DFT results

According to GGA-PBEsol, NaCuC2 (P4/mmm) (+2% biaxial strain in the (110) plane) has a ΔE vs. the undeformed cell of 10.03 meV/atom and an average in-plane stress (σxx + σyy)/2 (tensile > 0) of 4.506 GPa.